DFT results

When the third intermediate in the aqueous cleavage of the Si-N bond of Si(NH2)2F-NHSiH3 (a cluster model of silicon nitride) by F⁻ (3 further explicit waters, etchant at 1 mol/L, associative path; at this point: adduct) is calculated with ωB97M-V/SMD//B3LYP-D4, the Wiberg bond index of the Si–N bond to the leaving group is 0.58, the IAO charge on the central Si atom is 1.81 e, the leaving N atom charge (IAO) is -1.16 e and the Si-O WBO (newly formed bond) is 0.58.
We ran PBEsol on the band of the C-H stretch of CH3 bonded to N (the 2nd highest in wavenumber of 3 such; 2 modes per cell) at the reacting site after the step N-H* + Hf(NEtMe)4 → N-Hf(NEtMe)3* + HNEtMe on (10-10) surface of AlN with one NH2 group bonded to each outermost aluminum and one hydrogen atom to each outermost nitrogen (in-plane cell area of 0.9 nm²) (remark: the product may have lower forms) and found that its average length of the bonds undergoing the stretching vibration is 1.112 angstrom.
We ran PBEsol on one Ir adatom on Ir(111) with substitutional Mg at x = 0.25 in the first atomic layer (remark: the same calculation in r2SCAN+rVV10 missed its lab check on metal adatoms; the added element's arrangement is assumed) and found that its ΔE_ads from the free atom (negative = exothermic) is -6.876 eV.
We ran LC-ωPBE on a dangling orbital on arsenic back-bonded to two Ga atoms close to where Al2O3 meets the As-terminated (001) face of GaAs (0.7 Å into the GaAs from interface 1, the upper As-terminated (001) face of GaAs against Al2O3, total charge 0, reaction: among the atoms of As• + HF, a step that breaks As-As, O-Al and F-H and forms As-H, As-As and Al-F) (remark: one path at one site in one model; a more direct path may be much lower; an end point may not be fully relaxed; may include a change elsewhere in the stack; not checked against measurements) and found that its energy of the transition state with respect to the neutral dangling bond plus free HF is 0.49 eV.